Calculated properties

compound & case & method & remark & C_Q(¹¹⁵In) [MHz] & η (EFG) \\
\hline
am-InGaZnO$_{4}$ & In atom (bonded to 6 O; 3.62 Å from the defect) at an O vacancy (charge +2; the missing O was bonded to 2 Ga and 1 Zn; nearest metals Zn at 1.9 Å, Ga at 2.1 Å, Ga at 2.7 Å, In at 3.6 Å and Ga at 3.8 Å) & r²SCAN & such values missed their lab check, which had only other elements; a learned potential made the glass; includes a lasting rearrangement of the glass & -312 & 0.42 \\